Computed values

Cu2O(100) with 5.6 bridging OH per nm² (a model of copper's native oxide) versus amorphous SiO2 with 4.1 OH per nm², initial uptake of Mo(C6H6)2 with no inhibitor, precursor at 10 Pa by transition-state theory on optB88-vdW//r²SCAN+rVV10 (no better than guessing on published processes) (remark: r2SCAN+rVV10 missed its lab check on sticking probabilities; first steps on ideal surfaces, not a film's selectivity; one patch of a glass that a learned potential made; the limits are for a further step that takes 1 s or no time; the slab has a lower form; this approach missed its lab check on selectivity; uptake on SiO2 may be too low; uptake on oxidised Cu may be too low) -> lower limit of log10 of the uptake rate on oxidised Cu over that on SiO2 at 150 °C -11.3, lower limit of log10 of the uptake rate on oxidised Cu over that on SiO2 at 250 °C -9.3, lower limit of log10 of the uptake rate on oxidised Cu over that on SiO2 at 350 °C -7.7, upper estimate of the log10 relative uptake rate, surface-oxidized Cu versus SiO2, at 150 °C -6.9, upper estimate of the log10 relative uptake rate, surface-oxidized Cu versus SiO2, at 250 °C -3.6, upper estimate of the log10 relative uptake rate, surface-oxidized Cu versus SiO2, at 350 °C -0.6